formula; case; theory; remark; result
As2Se3 (amorphous); reaction As-Se + HF → As-F + H-Se of one molecule with one As-Se bond, avg. over 3 typical bond sites; r2SCAN+rVV10; "barely checked against measurements; a learned potential made the glass; probably about 0.2 eV too low, to judge by coupled cluster on molecules; at some sites a higher saddle may lie on the way"; "transition-state energy (relative to the free gas and the empty glass) 0.97 eV; activation barrier (from the molecule's lowest state beside the bond) 1.37 eV"
Si22C22O33H66 supercell representing low-k OSG (SiCOH) with one terminal methyl per Si; reaction Si-CH3 + H2S → Si-SH + CH4 of one molecule with one Si-CH3 bond, attack on Si bonded to 2 O and 2 C, cleaving one 1.85 Å bond to C that carries 3 H and 1 Si, at 111°, 111° and 113° to that bond, site chosen for low TS energy; r2SCAN+rVV10; "barely checked against measurements; the glass is a bond-switching model; probably about 0.2 eV too low, to judge by coupled cluster on molecules"; "transition-state energy (relative to the free gas and the empty glass) 1.82 eV; activation barrier (from the molecule's lowest state beside the bond) 2.18 eV"
hydroxylated monoclinic ZrO2(-111) with 2.3 terminal OH, 2.3 bridging OH and 2.3 H2O per nm²; reaction O-H* + AlMe2(OiPr) → O-AlMe(OiPr)* + CH4 (first ligand exchange), 1.33 nm² slab cell; RPBE//r2SCAN+rVV10; r2SCAN+rVV10 missed its lab check on barriers; "transition-state energy (relative to the separated reactants) 0.20 eV; reverse barrier (from the adsorbed products) 2.47 eV"
α-cristobalite SiO2(101) at a single-silanol coverage of 4.9 groups/nm²; "etch step (*NH)2(*O)SiF + HF(g) + NH3(g) → (*NH)2SiF2 + *OH + NH3(g) (HF breaking the Si-O back bond, with NH3 as the proton's relay; NH in place of two of the site's O neighbours), periodic slab with a lateral area of 1.63 nm²"; RPBE//r2SCAN+rVV10; "r2SCAN+rVV10 missed its lab check on barriers; a higher saddle may lie on the way; the saddle covers only a later part of the step"; transition-state energy (relative to the separated reactants) 0.41 eV
β-Si3N4(0001) with a mixed termination of 6.0 OH nm⁻² and 6.0 NH nm⁻²; "etch step (*N)SiF3 + HF(g) + H2O(g) → *NH + H2O(g) + SiF4(g) (HF breaking the last Si-N back bond, with H2O as the proton's relay; once the site has reacted with 2 HF), periodic slab with a lateral area of 1.50 nm²"; rev-vdW-DF2//r2SCAN+rVV10; "r2SCAN+rVV10 missed its lab check on barriers; the reference surface relaxed to a lower form; the surface is metastable, as it has a lower form"; "transition-state energy (relative to the separated reactants) 0.06 eV; reverse barrier (from the adsorbed products) 1.61 eV"
Ta2O5 (amorphous); reaction Ta-O + CH3OH → Ta-OCH3 + H-O of one molecule with one Ta-O bond, avg. over 3 typical bond sites; PBE0-D3(BJ) on r2SCAN+rVV10 geometries; "barely checked against measurements; a learned potential made the glass; probably about 0.2 eV too low, to judge by coupled cluster on molecules; the search is unsure in glasses with a metal; at some sites the attacked bond doesn't fully break; a higher saddle may lie on the way; the search may have missed a lower form; at some sites it includes a lasting rearrangement of the glass"; transition-state energy (relative to the free gas and the empty glass) 2.15 eV
Si-rich a-SiN:H with 13 at.% H (Si52N56H16 model); reaction Si-H + HBr → Si-Br + H2 of one molecule with one Si-H bond, lowest identified by screening such bonds; PBE0-D3(BJ) on r2SCAN+rVV10 geometries; "barely checked against measurements; the glass is a bond-switching model; probably about 0.2 eV too low, to judge by coupled cluster on molecules; the molecule may have easier ways to react"; transition-state energy (relative to the free gas and the empty glass) -0.09 eV
a-SiOₓ (x = 1.75, Si40O70 model); reaction Si-Si + HCl → Si-Cl + H-Si of one molecule with one Si-Si bond, at one 2.35 Å Si–Si bond selected for a low-lying TS, attacked centre linked to 3 O and 1 Si, leaving centre to 3 O and 1 Si with its back bonds at 102°, 103° and 132° to that bond; PBE0-D3(BJ) on r2SCAN+rVV10 geometries; "barely checked against measurements; the glass is a bond-switching model; probably about 0.2 eV too low, to judge by coupled cluster on molecules; the highest of 2 saddles"; "transition-state energy (relative to the free gas and the empty glass) 1.12 eV; activation barrier (from the molecule's lowest state beside the bond) 1.46 eV"
Na2Si2O5 (amorphous); reaction Na-O + NH3 → Na-NH2 + H-O of one molecule with one Na-O bond, for cleavage of one typical Na–O bond of length 2.28 Å, Na center bound to 5 O, departing O bound to 1 Si and 3 Na, angles at O of 86°, 99° and 134° to the bond; r2SCAN+rVV10; "barely checked against measurements; a learned potential made the glass; other bonds change too; probably about 0.2 eV too low, to judge by coupled cluster on molecules; the search is unsure in glasses with a metal; includes a lasting rearrangement of the glass"; transition-state energy (relative to the free gas and the empty glass) 1.65 eV
amorphous SiO2 (OH/Si = 1/6, modeled as Si36O75H6); reaction Si-O + H2S → Si-SH + H-O of one molecule with one Si-O bond, one bond chosen as representative, 1.61 Å long, coordination 4 O at the attacked Si and 2 Si at the leaving O, angle at that O 156°; PBE0-D3(BJ) on r2SCAN+rVV10 geometries; "barely checked against measurements; the glass is a bond-switching model; probably about 0.2 eV too low, to judge by coupled cluster on molecules"; "transition-state energy (relative to the free gas and the empty glass) 2.28 eV; activation barrier (from the molecule's lowest state beside the bond) 2.48 eV"
non-crystalline SiC hydrogenated to 42 at.% H (cell formula Si40C44H60); reaction Si-CH3 + HBr → Si-Br + CH4 of one molecule with one Si-CH3 bond, at a 1.89 Å bond chosen for low product energy, attacked Si: 4 C, leaving C: 3 H + 1 Si at 104°, 109° and 122° to the bond; r2SCAN+rVV10; "barely checked against measurements; the glass is a bond-switching model; probably about 0.2 eV too low, to judge by coupled cluster on molecules; the highest of 2 saddles; a higher saddle may lie on the way"; "transition-state energy (relative to the free gas and the empty glass) 1.62 eV; activation barrier (from the molecule's lowest state beside the bond) 1.91 eV"
Si4O5N2 (amorphous); reaction Si-O + HBr → Si-Br + H-O of one molecule with one Si-O bond, scission of a representative 1.64 Å bond, with 3 O and 1 N around the attacked silicon and 2 Si subtending 117° at the leaving oxygen; r2SCAN on r2SCAN+rVV10 geometries; "barely checked against measurements; a learned potential made the glass; probably about 0.2 eV too low, to judge by coupled cluster on molecules"; "transition-state energy (relative to the free gas and the empty glass) 2.74 eV; activation barrier (from the molecule's lowest state beside the bond) 1.03 eV"
Ge(111), with one H on each top Ge atom; etch step (*Ge)GeI3 + I(g) → *Ge• + GeI4(g) (I• breaking the last Ge-Ge back bond), 1.25 nm² cell; HSE06-D3(BJ)//r2SCAN+rVV10; "this method missed its lab check on barriers; a barrierless path may exist; its electronic state is in doubt; other bonds change too; semilocal DFT tends to lower or remove radicals' barriers; without the halogen atom's spin-orbit coupling"; transition-state energy (relative to the separated reactants) 0.39 eV
Si0.5Ge0.5(100)-(2×1), with one Cl on each dimer atom; "etch step (*Ge)SiCl3 + Cl(g) → *Ge• + SiCl4(g) (Cl• breaking the last Si-Ge back bond, from the Si side; once the site has reacted with 2 Cl2), at a site where one Si atom starts bonded to Cl at 2.07, Cl at 2.07, Cl at 2.09, Cl at 2.68, Ge at 2.55 Å, 1.22 nm² cell"; rev-vdW-DF2//r2SCAN+rVV10; "r2SCAN+rVV10 missed its lab check on barriers; includes the strain of a crowded layer; one random arrangement of the alloy; semilocal DFT tends to lower or remove radicals' barriers; without the halogen atom's spin-orbit coupling"; transition-state energy (relative to the separated reactants) -0.19 eV
InGaZnO4 (amorphous); reaction Zn-O + NH3 → Zn-NH2 + H-O of one molecule with one Zn-O bond, lowest identified by screening such bonds; r2SCAN+rVV10; "barely checked against measurements; a learned potential made the glass; probably about 0.2 eV too low, to judge by coupled cluster on molecules; the search is unsure in glasses with a metal; the molecule may have easier ways to react; the attacked bond doesn't fully break; includes a lasting rearrangement of the glass; a higher saddle may lie on the way"; transition-state energy (relative to the free gas and the empty glass) -0.07 eV
TiSi2O6 (amorphous); reaction Si-O + H2O → Si-OH + H-O of one molecule with one Si-O bond, for one 1.66 Å Si–O bond chosen for a low-energy transition state, attacked Si bonded to 4 O, leaving O bonded to 1 Si and 1 Ti with a bond angle of 142°; PBE0-D3(BJ) on r2SCAN+rVV10 geometries; "barely checked against measurements; a learned potential made the glass; other bonds change too; probably about 0.2 eV too low, to judge by coupled cluster on molecules; the search is unsure in glasses with a metal; counted from a lower form of the glass"; transition-state energy (relative to the free gas and the empty glass) 0.07 eV